Relaxed structures from a DFT study of these cases:
- C on O's site with added F near the interface of amorphous HfO2 on amorphous InGaZnO4
- C on O's site near the interface of amorphous HfO2 on amorphous InGaZnO4

They can include metastable forms and reference structures, such as a clean host or a free molecule. Learned potentials proposed many of the starting structures, and made any amorphous part.

A periodic cell (CGa20Hf40In20O159Zn20, charge +4), relaxed in r2SCAN:
260
Lattice="11 0 0 0 11 0 0 0 26.3517" pbc="T T T"
O 7.902 1.017 0.048
O 6.074 8.38 0.073
In 1.717 9.305 0.248
O 4.371 5.697 0.438
O 5.175 0.072 0.471
Ga 0.86 4.322 0.728
O 3.446 8.268 0.671
O 10.348 5.563 0.843
In 9.55 2.132 0.925
Zn 5.22 2.007 1.007
O 0.217 7.934 1.125
O 7.631 9.755 1.52
Zn 6.993 7.525 1.6
O 7.192 5.444 1.668
In 4.832 9.573 1.847
In 1.888 1.032 1.925
In 9.697 9.546 1.883
O 0.744 10.281 1.856
O 0.737 2.826 1.991
O 1.832 5.36 1.994
Zn 7.265 0.579 2.062
O 3.655 2.155 2.213
Ga 9.003 5.502 2.227
In 3.633 6.596 2.205
O 8.795 7.452 2.323
O 6.614 2.414 2.369
Ga 0.665 6.774 2.507
O 9.25 0.828 2.65
O 9.216 3.651 2.66
Zn 6.168 4.221 2.809
O 5.356 7.742 2.774
Zn 2.943 3.78 2.9
O 3.201 10.448 2.865
O 2.004 7.822 3.164
O 5.856 10.859 3.407
O 4.521 4.884 3.463
O 10.458 5.92 3.641
Ga 1.607 9.611 3.591
Zn 4.248 0.953 3.728
Zn 8.104 2.459 3.843
In 0.098 3.836 3.803
O 10.347 9.282 3.953
O 1.214 0.609 4.089
In 9.118 7.595 4.536
In 10.182 0.384 4.598
O 1.998 3.993 4.603
O 7.655 5.976 4.557
In 5.793 7.142 4.726
Ga 6.839 10.37 4.855
O 3.691 6.78 5.004
O 7.273 8.635 5.013
O 6.81 3.224 5.122
O 8.173 0.676 5.239
O 10.236 2.627 5.233
O 3.743 1.751 5.417
O 2.055 9.432 5.477
In 3.678 4.744 5.553
Ga 7.272 4.799 5.919
In 2.011 0.624 6.055
Zn 5.448 2.154 6.091
Ga 2.988 7.991 6.136
O 5.984 0.112 6.338
O 5.623 5.546 6.364
O 9.926 7.533 6.502
O 10.972 10.768 6.509
O 4.706 8.524 6.736
Zn 0.393 8.816 6.738
Ga 10.675 3.069 6.961
Ga 7.743 1.01 7.078
O 8.357 4.915 7.418
O 1.829 7.413 7.436
O 0.094 4.777 7.474
Ga 4.866 10.19 7.472
O 1.042 1.935 7.648
O 3.281 4.282 7.618
Ga 9.786 6.11 7.607
Zn 5.537 7.01 7.661
O 6.454 2.233 7.788
O 9.223 2.194 7.806
O 3.169 10.902 7.781
Zn 1.794 5.572 8.031
O 8.472 10.64 8.076
In 10.413 0.417 8.442
O 7.158 7.3 8.654
Zn 2.508 2.201 8.788
In 7.852 3.487 8.934
O 0.626 9.576 8.856
O 5.745 10.378 9.056
Ga 4.345 4.525 9.167
O 4.417 6.444 9.157
In 7.56 9.212 9.188
Ga 2.37 10.103 9.29
O 10.199 6.702 9.386
Zn 5.557 1.369 9.508
O 3.977 2.773 9.838
O 6.132 4.542 9.914
Ga 10.872 8.362 10.041
O 2.28 5.472 10.092
O 3.572 8.952 10.073
O 2.193 0.665 10.244
O 7.178 2.042 10.359
O 10.058 0.786 10.463
In 6.257 6.617 10.468
Ga 3.091 7.17 10.467
O 9.269 9.099 10.606
O 8.862 4.082 10.757
Ga 9.549 5.77 10.864
O 6.522 8.728 11.092
O 1.278 8.089 11.21
Ga 4.956 9.745 11.157
O 5.179 0.547 11.325
Zn 0.689 1.102 11.346
O 0.574 3.032 11.322
In 8.265 0.68 11.409
Ga 1.512 4.573 11.497
Zn 6.88 3.45 11.698
O 8.066 6.531 11.653
O 4.444 6.699 11.744
In 3.5 1.594 11.871
O 10.994 5.575 12.033
In 8.372 8.574 12.417
In 9.918 3.341 12.623
O 2.859 4.154 12.764
O 8.183 2.192 12.932
Ga 4.255 5.312 12.871
O 4.323 9.315 12.878
O 0.592 10.252 12.906
O 5.952 4.488 13.075
Ga 0.982 8.396 13.07
O 7.833 10.552 13.081
O 0.379 1.305 13.537
Zn 7.487 5.743 13.511
O 1.9 6.848 13.568
O 10.218 7.833 13.649
Zn 5.584 8.307 13.844
C 0.389 0.061 13.879
O 9.178 4.879 13.918
O 7.326 7.664 13.986
O 0.55 3.845 14.066
Hf 0.167 5.804 14.172
Hf 2.12 2.578 14.401
Zn 3.636 10.175 14.408
Hf 7.501 0.976 14.646
O 4.381 5.943 14.645
O 1.937 8.984 14.885
O 0.193 10.742 15.092
O 3.161 0.803 15.181
O 5.955 2.426 15.183
Zn 8.893 7.73 15.258
Hf 2.958 7.252 15.353
O 8.825 2.516 15.506
Hf 5.405 4.351 15.464
O 4.585 8.611 15.545
O 3.439 3.349 15.714
O 7.134 5.312 15.668
O 5.918 10.911 15.715
O 8.725 10.994 15.729
O 1.577 5.753 15.8
O 10.035 6.183 15.91
O 0.971 2.145 16.078
Hf 8.94 4.431 16.097
Hf 10.094 1.253 16.503
Hf 4.697 1.449 16.46
O 7.697 8.039 16.732
Hf 1.115 9.595 16.777
Hf 6.03 9.227 17.023
O 2.296 7.833 17.225
O 10.68 8.205 17.183
O 10.807 4.201 17.339
O 5.369 4.341 17.429
Hf 1.824 3.325 17.544
Hf 0.546 6.34 17.485
O 10.546 10.673 17.74
O 8.241 4.595 17.93
O 5.233 7.502 17.909
O 5.92 1.512 18.049
O 3.468 2.208 18.128
O 2.313 10.405 18.075
O 9.351 1.924 18.241
Hf 6.667 6.017 18.213
Hf 8.957 8.692 18.286
O 7.535 10.104 18.381
O 2.005 5.164 18.535
O 4.942 10.018 18.544
O 1.018 2.194 18.901
Hf 3.512 8.519 19.031
Hf 5.221 3.196 19.231
Hf 9.89 3.735 19.229
O 8.085 7.147 19.222
O 10.518 6.019 19.252
Hf 9.829 0.441 19.643
Hf 2.578 0.84 19.679
O 1.583 7.808 19.677
Hf 6.308 0.273 19.779
O 5.812 5.263 19.765
O 9.991 9.165 19.916
O 6.819 2.473 20.236
O 4.532 1.296 20.34
O 8.6 4.652 20.437
Hf 1.365 5.807 20.423
O 2.968 9.926 20.534
O 0.614 0.171 20.577
O 4.22 7.57 20.618
O 8.168 0.081 20.74
O 9.753 2.184 20.727
O 4.098 3.826 20.79
O 0.364 4.117 20.773
Hf 9.226 6.499 20.969
Hf 0.769 9.139 21.102
O 2.29 1.988 21.401
O 6.007 9.933 21.428
Hf 4.64 5.705 21.642
O 0.11 7.013 21.709
Hf 7.559 3.543 21.805
O 7.981 7.779 21.848
Hf 0.417 2.289 21.897
O 2.522 5.937 22.011
O 6.498 5.196 22.283
Hf 4.183 9.219 22.27
Hf 7.942 9.749 22.349
Hf 4.12 2.332 22.359
O 10.126 9.551 22.526
O 2.099 8.673 22.58
O 4.035 0.204 22.825
O 8.915 5.495 22.802
O 6.162 2.421 22.893
O 5.085 7.379 23.061
O 4.139 4.285 23.223
O 8.74 2.84 23.287
O 0.598 0.822 23.434
O 0.437 3.411 23.543
Hf 1.523 6.966 23.507
Hf 7.231 6.713 23.565
O 8.519 0.079 23.954
O 7.259 8.755 24.054
O 3.271 2.097 24.302
Hf 9.692 4.382 24.393
Hf 10.395 10.416 24.378
O 3.967 9.245 24.484
O 6.121 0.29 24.574
Hf 7.306 1.973 24.606
O 0.066 6.011 24.57
O 2.938 6.336 24.712
Hf 4.126 0.217 24.881
O 5.879 5.836 24.879
O 0.62 8.601 24.875
Hf 1.208 2.03 25.015
Hf 3.992 4.331 25.206
O 8.495 6.325 25.196
Hf 4.576 7.412 25.341
O 8.223 3.591 25.628
O 5.561 3.054 25.743
Hf 7.275 9.993 25.773
O 10.8 0.758 25.912
O 10.738 3.291 25.93
Hf 10.147 7.259 25.87
O 9.297 9.223 25.877
O 2.25 3.67 26.02
O 2.383 0.367 26.113
Zn 6.843 4.822 26.235

A periodic cell (CGa20Hf40In20O159Zn20, charge +1, net moment 1 μB), relaxed in r2SCAN:
260
Lattice="11 0 0 0 11 0 0 0 26.3517" pbc="T T T"
O 7.861 1.042 0.062
O 6.048 8.388 0.111
In 1.729 9.307 0.228
O 4.374 5.696 0.437
O 5.182 0.076 0.459
Ga 0.871 4.332 0.719
O 3.439 8.258 0.669
In 9.525 2.159 0.889
O 10.376 5.587 0.876
Zn 5.247 2.012 1
O 0.218 7.952 1.121
O 7.626 9.771 1.536
Zn 6.982 7.502 1.6
O 7.181 5.425 1.696
In 4.85 9.559 1.823
O 0.76 10.285 1.847
In 1.893 1.038 1.905
In 9.703 9.563 1.854
O 0.758 2.836 1.981
O 1.843 5.355 1.996
Zn 7.279 0.592 2.081
O 3.666 2.155 2.193
Ga 9 5.505 2.226
In 3.644 6.59 2.208
O 8.791 7.449 2.299
O 6.624 2.414 2.375
Ga 0.663 6.77 2.479
O 9.273 0.839 2.628
O 9.227 3.656 2.634
O 5.361 7.738 2.79
O 3.219 10.447 2.833
Zn 2.959 3.769 2.91
Zn 6.192 4.204 2.896
O 2.005 7.815 3.137
O 5.856 10.851 3.402
O 4.517 4.877 3.481
O 10.463 5.928 3.637
Ga 1.638 9.608 3.568
Zn 4.256 0.948 3.706
In 0.113 3.848 3.778
Zn 8.161 2.458 3.863
O 10.341 9.285 3.918
O 1.242 0.62 4.082
In 9.128 7.602 4.509
In 10.206 0.375 4.569
O 1.998 3.99 4.599
O 7.672 5.98 4.553
In 5.8 7.165 4.754
Ga 6.853 10.374 4.843
O 3.692 6.802 4.98
O 7.298 8.644 4.987
O 6.797 3.256 5.065
O 8.185 0.678 5.215
O 10.178 2.64 5.168
O 3.765 1.756 5.385
O 2.085 9.423 5.432
In 3.656 4.785 5.572
Ga 7.277 4.802 5.913
In 2.054 0.626 6.064
Zn 5.451 2.162 6.082
Ga 3.031 8.015 6.141
O 6 0.096 6.333
O 5.647 5.58 6.352
O 9.941 7.52 6.46
O 10.991 10.734 6.458
O 4.791 8.474 6.723
Zn 0.422 8.792 6.728
Ga 10.646 3.055 6.905
Ga 7.746 0.98 7.072
O 0.102 4.766 7.385
O 8.351 4.901 7.421
O 1.851 7.427 7.411
O 1.018 1.937 7.543
Ga 4.922 10.142 7.488
O 3.283 4.438 7.614
Ga 9.794 6.09 7.552
O 6.475 2.241 7.741
Zn 5.611 6.978 7.717
O 3.184 10.721 7.673
O 9.207 2.172 7.754
O 8.483 10.571 8.007
Zn 1.757 5.609 8.086
In 10.428 0.376 8.372
O 7.224 7.305 8.712
O 0.628 9.522 8.802
In 7.843 3.453 8.944
Zn 2.098 2.413 9.045
O 5.781 10.428 9.072
O 4.535 6.47 9.245
Ga 2.389 10.054 9.23
Ga 4.245 4.557 9.264
O 10.296 6.642 9.303
In 7.624 9.223 9.271
Zn 5.493 1.413 9.462
O 3.95 2.722 9.659
O 6.13 4.5 10
Ga 10.95 8.291 10.012
O 3.652 8.967 10.022
O 2.097 0.617 10.089
O 2.409 5.46 10.105
O 9.989 0.815 10.328
O 7.166 1.986 10.326
In 6.343 6.61 10.545
Ga 3.184 7.181 10.511
O 9.362 8.993 10.615
O 1.121 2.922 10.734
O 9.06 3.95 10.651
Ga 9.642 5.688 10.761
O 1.429 7.995 11.093
O 6.564 8.822 11.126
Ga 4.962 9.854 11.119
O 5.071 0.681 11.341
Zn 0.583 1.027 11.311
In 8.281 0.671 11.412
In 3.312 1.755 11.63
Ga 1.633 4.458 11.572
O 8.189 6.422 11.613
Zn 6.705 3.332 11.712
O 0.038 5.447 11.92
O 4.559 6.744 11.866
O 3.347 3.906 12.213
In 9.852 3.273 12.546
In 8.593 8.404 12.518
O 1.395 10.414 12.545
O 4.296 9.396 12.813
Ga 4.38 5.223 12.87
O 7.887 2.146 12.954
Ga 1.28 8.418 12.964
O 10.716 1.475 13.114
O 6.113 4.511 13.127
O 8.386 10.47 13.071
C 2.184 0.327 13.161
O 10.534 7.826 13.373
O 0.955 3.85 13.533
O 2.067 6.7 13.461
Zn 5.545 8.2 13.504
Zn 7.67 5.773 13.653
O 7.25 7.621 13.855
O 9.341 4.712 13.954
Zn 10.153 10.779 14.011
Hf 0.238 5.809 14.087
Zn 3.458 10.213 14.338
Hf 1.418 2.03 14.433
Hf 7.4 1.069 14.724
O 4.244 5.539 14.71
O 1.889 8.824 14.79
O 5.664 2.285 15.111
Hf 2.995 7.117 15.327
O 4.686 8.263 15.326
Hf 5.626 4.265 15.421
O 0.55 0.212 15.453
O 8.863 10.964 15.544
O 8.461 2.464 15.738
O 2.898 2.562 15.725
O 7.281 5.26 15.651
O 6.032 10.85 15.713
O 1.616 5.621 15.797
O 10.189 6.098 15.85
O 0.19 2.71 15.889
Hf 9.116 4.39 16.169
O 3.343 10.71 16.188
Hf 4.517 1.27 16.562
Hf 9.997 1.202 16.652
Hf 1.248 9.705 16.743
Hf 5.807 9.075 16.815
O 7.475 8.074 16.95
O 2.345 7.823 17.164
O 10.765 8.261 17.163
O 5.328 4.295 17.342
Hf 1.737 3.345 17.401
Hf 0.562 6.4 17.438
O 10.813 4.32 17.564
O 8.259 4.681 17.939
O 5.032 7.425 17.897
O 10.439 10.616 17.855
O 5.84 1.487 18.049
O 3.431 2.287 18.218
Hf 6.701 6.144 18.18
Hf 9.001 8.776 18.164
O 9.264 1.992 18.344
O 2.165 10.238 18.386
O 2.047 5.12 18.513
O 0.981 1.97 18.562
O 5.068 9.938 18.554
O 7.909 10.412 18.604
Hf 3.501 8.509 19.039
Hf 5.178 3.227 19.168
O 8.079 7.204 19.218
Hf 9.807 3.807 19.297
O 10.556 6.096 19.294
Hf 9.616 0.436 19.686
Hf 2.509 0.843 19.679
O 5.79 5.308 19.705
O 1.634 7.761 19.702
Hf 6.277 0.261 19.789
O 9.947 8.925 19.989
O 6.796 2.512 20.181
O 4.507 1.283 20.355
Hf 1.369 5.758 20.368
O 8.59 4.784 20.513
O 0.474 0.188 20.61
O 2.961 9.938 20.624
O 0.403 4.024 20.694
O 4.235 7.603 20.664
O 9.649 2.235 20.782
O 4.111 3.836 20.784
Hf 9.236 6.685 20.92
O 8.072 0.192 20.969
Hf 0.759 9.127 21.053
O 2.232 2 21.368
O 5.96 9.919 21.454
Hf 4.652 5.719 21.603
O 0.14 7.001 21.741
Hf 7.535 3.53 21.752
Hf 0.348 2.243 21.889
O 7.892 7.817 21.871
O 2.526 5.921 21.981
Hf 4.097 2.334 22.321
O 6.495 5.191 22.279
Hf 4.154 9.221 22.267
Hf 7.876 9.767 22.417
O 2.055 8.676 22.6
O 10.064 9.545 22.565
O 4.006 0.223 22.835
O 8.937 5.608 22.848
O 6.137 2.417 22.872
O 5.071 7.375 23.09
O 4.134 4.285 23.209
O 8.693 2.881 23.286
O 0.588 0.812 23.448
O 0.393 3.403 23.52
Hf 1.514 6.947 23.456
Hf 7.235 6.704 23.563
O 8.502 0.091 24.024
O 7.236 8.742 24.125
O 3.245 2.116 24.288
Hf 9.669 4.416 24.368
Hf 10.387 10.407 24.381
O 3.946 9.26 24.506
O 6.109 0.291 24.555
Hf 7.28 1.99 24.593
O 0.076 6.014 24.597
O 2.939 6.331 24.701
Hf 4.112 0.238 24.867
O 5.878 5.822 24.884
O 0.6 8.616 24.885
Hf 1.188 2.053 25.004
Hf 3.991 4.337 25.18
O 8.481 6.324 25.254
Hf 4.571 7.41 25.319
O 8.223 3.594 25.639
O 5.556 3.042 25.721
Hf 7.257 10.015 25.795
O 10.781 0.792 25.92
O 10.736 3.331 25.923
Hf 10.145 7.265 25.875
O 9.29 9.237 25.911
O 2.25 3.681 26.006
O 2.371 0.383 26.107
Zn 6.843 4.832 26.25

A periodic cell (CGa20Hf40In20O159Zn20, charge -1, net moment 1 μB), relaxed in r2SCAN:
260
Lattice="11 0 0 0 11 0 0 0 26.3517" pbc="T T T"
O 7.869 1.048 0.052
O 6.053 8.408 0.12
In 1.726 9.325 0.241
O 4.379 5.722 0.446
O 5.18 0.092 0.463
Ga 0.884 4.356 0.728
O 3.436 8.273 0.685
In 9.509 2.188 0.881
O 10.394 5.626 0.9
Zn 5.244 2.034 0.991
O 0.207 7.991 1.131
O 7.645 9.793 1.537
Zn 6.987 7.522 1.611
O 7.194 5.451 1.697
In 4.84 9.578 1.823
In 1.89 1.06 1.913
In 9.706 9.588 1.879
O 0.75 10.316 1.863
O 0.796 2.877 2.009
O 1.852 5.393 1.995
Zn 7.275 0.612 2.065
O 3.672 2.159 2.19
Ga 9.007 5.543 2.244
In 3.653 6.599 2.239
O 6.661 2.45 2.307
O 8.799 7.487 2.317
Ga 0.661 6.793 2.478
O 9.254 3.696 2.63
O 9.261 0.901 2.675
O 5.366 7.768 2.799
Zn 2.949 3.772 2.907
Zn 6.21 4.214 2.904
O 3.213 10.461 2.85
O 1.987 7.855 3.143
O 5.868 10.887 3.383
O 4.518 4.859 3.459
Ga 1.62 9.644 3.595
Zn 4.244 0.955 3.718
O 10.469 5.959 3.653
Zn 8.2 2.458 3.821
In 0.11 3.873 3.809
O 10.333 9.333 3.957
O 1.244 0.645 4.108
O 7.668 6.021 4.509
In 9.13 7.628 4.531
O 2 4.017 4.598
In 10.225 0.406 4.66
In 5.786 7.214 4.775
Ga 6.85 10.404 4.842
O 3.673 6.777 4.919
O 6.813 3.291 4.97
O 7.302 8.676 4.987
O 10.178 2.662 5.201
O 8.196 0.681 5.263
O 3.768 1.822 5.369
O 2.038 9.442 5.453
In 3.678 4.758 5.577
Ga 7.284 4.827 5.85
Zn 5.514 2.124 5.996
In 2.039 0.707 6.11
Ga 2.969 7.979 6.072
O 5.916 0.099 6.26
O 5.653 5.594 6.308
O 9.909 7.545 6.485
O 4.744 8.452 6.649
O 0.001 10.859 6.6
Zn 0.364 8.855 6.753
Ga 10.699 3.062 6.943
Ga 7.912 1.017 7.117
O 8.357 4.909 7.345
O 0.104 4.805 7.353
O 1.84 7.389 7.361
Ga 4.877 10.124 7.412
O 1.161 2.087 7.52
O 6.555 2.232 7.63
O 3.349 4.47 7.628
Ga 9.79 6.105 7.58
Zn 5.535 6.959 7.713
O 3.156 10.74 7.699
O 9.298 2.2 7.859
Zn 1.769 5.585 8.073
O 8.566 10.621 8.101
O 7.191 7.296 8.634
In 10.491 0.405 8.715
O 0.529 9.337 8.741
In 7.748 3.549 8.868
O 5.788 10.421 8.95
Ga 2.261 9.985 9.147
Zn 2.086 2.269 9.189
In 7.608 9.202 9.211
Zn 5.535 1.38 9.304
Ga 4.196 4.583 9.33
O 4.461 6.575 9.251
O 10.248 6.559 9.357
O 3.97 2.601 9.661
O 1.458 0.455 9.892
O 6.059 4.607 9.901
O 2.416 5.431 10.076
Ga 10.892 8.216 10.054
O 3.538 9.054 10.078
O 7.038 2.179 10.266
In 6.317 6.667 10.521
Ga 3.131 7.199 10.532
O 9.696 0.97 10.609
O 8.887 4.003 10.613
O 9.282 8.931 10.556
O 1.131 2.963 10.728
Ga 9.608 5.68 10.881
O 6.508 8.805 11.045
O 1.382 7.87 11.097
Ga 4.914 9.783 11.165
O 5.403 0.55 11.309
In 7.752 0.632 11.426
In 10.247 2.75 11.637
Ga 1.757 4.447 11.617
O 8.133 6.439 11.623
Zn 1.135 0.306 11.846
In 3.903 1.981 11.778
Zn 7.016 3.529 11.769
O 0.006 5.147 11.909
O 4.54 6.845 11.862
O 3.624 4.067 11.953
In 8.636 8.434 12.533
O 0.134 9.811 12.564
Ga 4.509 5.337 12.88
O 4.289 9.434 12.871
C 2.668 0.829 13.013
O 7.613 2.063 12.981
Ga 0.996 8.24 13.017
O 8.085 10.445 13.074
O 10.78 1.562 13.222
O 6.211 4.614 13.167
O 10.364 7.344 13.342
O 1.373 3.873 13.51
O 1.994 6.643 13.46
Zn 5.588 8.304 13.597
Zn 7.837 5.811 13.751
Zn 10.053 10.798 13.777
O 7.273 7.638 13.86
O 9.36 4.58 14.029
Hf 0.182 5.553 14.085
Zn 3.236 10.332 14.222
Hf 1.44 2.076 14.415
Hf 7.399 1.016 14.71
O 4.228 5.489 14.704
O 1.827 8.824 14.748
O 5.641 2.273 15.137
Hf 2.943 7.08 15.278
Hf 5.656 4.251 15.412
O 4.686 8.147 15.353
O 9 10.933 15.414
O 0.723 0.329 15.567
O 7.3 5.26 15.741
O 6.058 10.817 15.75
O 8.443 2.386 15.785
O 2.897 2.547 15.825
O 0.165 2.83 15.854
O 1.667 5.55 15.866
O 10.231 6.019 15.913
O 3.385 10.631 16.146
Hf 9.154 4.303 16.16
Hf 4.496 1.238 16.548
Hf 10.062 1.183 16.57
Hf 1.268 9.715 16.721
Hf 5.772 9.044 16.799
O 7.463 8.067 16.946
O 2.354 7.812 17.144
O 10.771 8.247 17.151
O 5.337 4.302 17.342
Hf 1.76 3.357 17.418
Hf 0.581 6.388 17.435
O 10.855 4.3 17.637
O 10.439 10.597 17.83
O 5.045 7.41 17.946
O 5.834 1.475 18.05
O 8.285 4.627 17.979
Hf 6.729 6.108 18.13
Hf 9.011 8.759 18.137
O 9.324 1.976 18.309
O 3.453 2.283 18.265
O 2.193 10.227 18.382
O 1.016 1.942 18.567
O 2.092 5.117 18.564
O 5.065 9.929 18.56
O 7.927 10.401 18.594
Hf 3.509 8.49 19.025
Hf 5.192 3.224 19.15
O 8.104 7.178 19.191
Hf 9.791 3.79 19.29
O 10.578 6.101 19.316
Hf 9.627 0.434 19.636
Hf 2.519 0.841 19.663
O 5.823 5.293 19.7
O 1.651 7.756 19.714
Hf 6.28 0.254 19.762
O 9.959 8.895 19.985
O 6.817 2.507 20.166
O 4.528 1.274 20.378
Hf 1.369 5.74 20.37
O 0.474 0.179 20.607
O 8.623 4.791 20.562
O 2.962 9.928 20.632
O 0.409 4.01 20.719
O 4.246 7.603 20.678
O 9.647 2.216 20.775
O 4.138 3.832 20.79
O 8.082 0.179 20.944
Hf 9.249 6.708 20.902
Hf 0.777 9.121 21.038
O 2.239 1.99 21.371
O 5.963 9.921 21.462
Hf 4.667 5.718 21.584
Hf 7.523 3.535 21.731
O 0.148 7.012 21.759
Hf 0.348 2.232 21.869
O 7.884 7.827 21.861
O 2.538 5.921 21.987
Hf 4.099 2.328 22.311
O 6.504 5.2 22.289
Hf 4.161 9.219 22.258
Hf 7.881 9.779 22.399
O 2.059 8.682 22.612
O 10.06 9.548 22.575
O 4.007 0.222 22.843
O 6.137 2.414 22.871
O 8.951 5.657 22.885
O 5.08 7.384 23.103
O 4.141 4.285 23.213
O 8.683 2.907 23.275
Hf 1.522 6.951 23.445
O 0.597 0.814 23.458
O 0.379 3.394 23.523
Hf 7.24 6.722 23.562
O 8.503 0.114 24.015
O 7.248 8.757 24.126
O 3.239 2.117 24.292
Hf 9.68 4.427 24.353
Hf 10.387 10.418 24.375
O 3.945 9.266 24.521
O 6.108 0.3 24.561
Hf 7.28 2 24.581
O 0.088 6.024 24.611
O 2.948 6.339 24.706
Hf 4.11 0.243 24.867
O 5.885 5.832 24.892
O 0.604 8.635 24.895
Hf 1.187 2.071 25.004
Hf 4.003 4.355 25.177
O 8.477 6.349 25.286
Hf 4.573 7.418 25.328
O 8.24 3.597 25.64
O 5.566 3.056 25.71
Hf 7.266 10.025 25.79
O 10.775 0.822 25.925
O 10.747 3.362 25.941
Hf 10.15 7.283 25.877
O 9.294 9.257 25.908
O 2.261 3.696 26.01
O 2.369 0.391 26.119
Zn 6.874 4.857 26.249
